SiO2(101) (α-cristobalite, single SiOH: 4.9 nm⁻²), C atom (in a molecule with no bond to the surface; bonded to 2 H, N and C; one of 2 alike) of intact adsorbed ethylenediamine, coverage 0.61 × 10¹⁴ cm⁻²; r2SCAN on r2SCAN+rVV10 geometries; ground-state partial charge on C from Bader analysis: 0.37 e; Bader atomic charge q(C) in the core-hole final state, hole charge counted: -0.74 e; Bader electrons gained by the adsorbate upon core-hole creation (overestimates the charge transfer): 0.08; range (max − min) of C 1s shifts over like atoms in the initial-state approximation: 0.16 eV